Simulation summary

We ran DFT-HSE06 on arsenic impurity on the Si site at the C49 TiSi$_{2}$(021)/Si(110) interface (1.19×10¹⁴ cm⁻²) (remark: an idealized interface; the same calculation in r2SCAN failed its lab check) and found that its Schottky barrier height for electrons is 0.42 eV and its Schottky barrier height to p-type material, φ$_{Bp}$ is 0.73 eV.
We ran r²SCAN with HSE06 band edges on the PdGa$_{5}$/GaSb (100) metal-semiconductor junction (remark: this method failed its lab check) and found that its φ$_{Bn}$ is 0.47 eV and its φ$_{Bp}$ is 0.07 eV.
When rhombohedral Sb (0001) on an orthorhombic Ca$_{2}$SnO$_{4}$ (010) substrate is calculated with r²SCAN+rVV10 with HSE06 band edges (remark: this method failed a lab check: a barrier's change between two metals on one substrate), the φ$_{Bn}$ is 0.96 eV and the φ$_{Bp}$ is 3.52 eV.
We ran r²SCAN+rVV10 with HSE06 band edges on monolayer WSe2 on Ti2CCl2 (remark: this method failed a lab check: a barrier's change between two contacts, against spectra) and found that its φ$_{Bn}$ is 1.225 eV and its φ$_{Bp}$ is 0.524 eV.
We ran r²SCAN+rVV10 with HSE06 band edges on P6/mmm TaB2(10-12) on Ima2 Ba2In2O5(100) (remark: this method failed a lab check: a barrier's change between two metals on one substrate) and found that its φ$_{Bn}$ is -0.64 eV and its φ$_{Bp}$ is 2.82 eV.
We ran r²SCAN+rVV10 with HSE06 band edges on Sb(0001) on KCl(001) (rock salt structure) and found that its φ$_{Bn}$ is 3.41 eV.
We ran r²SCAN with HSE06 band edges on the PtSn/SiGe (110) metal-semiconductor junction (remark: this method failed its lab check) and found that its φ$_{Bn}$ is 0.82 eV and its φ$_{Bp}$ is 0.21 eV.
We ran r²SCAN+rVV10 with HSE06 band edges on Al (111)/ML GeSe (remark: this method failed a lab check: a barrier's change between two contacts, against spectra) and found that its φ$_{Bn}$ is 0.806 eV and its φ$_{Bp}$ is 1.064 eV.